{"compound": "trigonal Pt2ZnIn2", "space_group": "P-3m1", "system": "under 8 GPa", "method": "HSE", "bulk modulus [GPa]": 170}
{"compound": "rhombohedral Pt3Tl2SeS", "space_group": "R3m", "method": "r²SCAN", "remark": "doubtful: it relaxed to a cell whose proportions differ from the given one's by over 8%", "bulk modulus [GPa]": 32}
{"compound": "cubic TaPt2", "space_group": "Fd-3m", "system": "cell parameters taken from TaCo2", "method": "MACE-MPA-0 (machine-learned potential)", "bulk modulus [GPa]": 831}
{"compound": "cubic Mo7Ru", "space_group": "Im-3m", "system": "cell parameters taken from V7Ru", "method": "GGA-PBEsol", "bulk modulus [GPa]": 523}
{"compound": "hexagonal Al3Y3AgCuIn", "space_group": "P-6", "method": "PET-MAD-S 1.6 (machine-learned potential)", "bulk modulus [GPa]": 77}
{"compound": "tetragonal SrMnP", "space_group": "P4/nmm", "system": "under 4.5 GPa", "method": "GGA-PBEsol", "bulk modulus [GPa]": 64}
{"compound": "tetragonal WCo2Al3", "space_group": "P4/mmm", "method": "SevenNet-0 (machine-learned potential)", "remark": "doubtful: it relaxed to a cell whose proportions differ from the given one's by over 8%", "bulk modulus [GPa]": 208}
{"compound": "rhombohedral RaNiCl6", "space_group": "R-3m", "system": "cell parameters taken from RaPdCl6", "method": "r²SCAN", "bulk modulus [GPa]": 19}